Computed values

With HSE06, we obtain for Cs4Pb3GeSb4 (Cm, #8) an energy of formation of -0.33 eV per atom. With WC, we obtain for Sc2MoO6 (P42/mnm, #136) (remark: doubtful: it includes the strain energy of another functional's geometry) an energy of formation of -2.96 eV per atom. With rVV10, we obtain for MoRu6Co3 (P3m1, #156) (remark: doubtful: it includes the strain energy of another functional's geometry) an energy of formation of 0.14 eV per atom. Calculations on ordered Zn0.75Hg0.25S (P63mc, #186) with LDA (remark: doubtful: it includes the strain energy of another functional's geometry) yield an energy of formation of -0.67 eV per atom. Calculations on ordered Ga0.25Al0.75P0.5Sb0.5 (Cm, #8) with SevenNet-l3i5+D3(BJ) (machine-learned potential) yield an energy of formation of -0.27 eV per atom. Calculations on Zr3TiV8N4 (I4mm) with PET-OMat-S (machine-learned potential) yield an energy of formation of -0.88 eV per atom. Calculations on ordered Cu2Si0.5Ge0.5Se3 (Cm, #8) with r²SCAN yield an energy of formation of -0.32 eV per atom. With r²SCAN, we obtain for MgMnBi2S4Cl2 (C2/m, #12) (remark: not the ground state) an energy of formation of -1.10 eV per atom. Calculations on Ti5Ge (Cmmm, #65) with TM (remark: doubtful: it includes the strain energy of another functional's geometry) yield an energy of formation of -0.31 eV per atom. Calculations on Pd3Cu2 (P4/mmm) with HSE06 (remark: doubtful: it includes the strain energy of another functional's geometry) yield an energy of formation of -0.16 eV per atom. Calculations on ordered Ge2Sn1.5Si1.5C3 (Cm, #8) with PET-MAD-S 1.6 (machine-learned potential) yield an energy of formation of 0.50 eV per atom. With SCAN+rVV10, we obtain for MgSnPb3Se5 (Cm) (remark: doubtful: it includes the strain energy of another functional's geometry) an energy of formation of -0.67 eV per atom. Calculations on Hf2N (P-3m1, #164) with HSE06 (remark: doubtful: it includes the strain energy of another functional's geometry) yield an energy of formation of -1.29 eV per atom. With SevenNet-l3i5 (machine-learned potential), we obtain for Sc4FeTe (C2/c, #15) an energy of formation of -0.55 eV per atom. With r2SCAN+SOC, we obtain for ScCuSSe (C2/m, #12) (remark: doubtful: it includes the strain energy of another functional's geometry) an energy of formation of -1.41 eV per atom. Calculations on AgBO2 (C2/c, #15) with rev-vdW-DF2 yield an energy of formation of -1.59 eV per atom. Calculations on BaMg6Ag2Au2 (Amm2, #38) with r²SCAN yield an energy of formation of -0.39 eV per atom. Calculations on PtHg4Cu3 (Pmmm, #47) with SevenNet-0 (machine-learned potential) yield an energy of formation of 0.15 eV per atom. With HSE06, we obtain for WPt8 (I4/mmm) (remark: doubtful: it includes the strain energy of another functional's geometry) an energy of formation of -0.25 eV per atom. With r2SCAN+D3(BJ), we obtain for CsRb2Au3Sb2 (R-3m, #166) (remark: doubtful: it includes the strain energy of another functional's geometry) an energy of formation of -0.55 eV per atom. Calculations on ordered Hf0.2Zr0.2Ti0.6N (I4mm, #107) with HSE06 yield an energy of formation of -1.77 eV per atom. Calculations on IrSnSe4 (C2/m) with PET-OMAD-S (machine-learned potential) (remark: doubtful: it includes the strain energy of another functional's geometry) yield an energy of formation of -0.34 eV per atom. Calculations on CaNiGa2 (Cmcm) with MACE-MPA-0 (machine-learned potential) yield an energy of formation of -0.51 eV per atom. With r²SCAN, we obtain for B2Si2Ge2AsP (P-4, #81) an energy of formation of -0.06 eV per atom.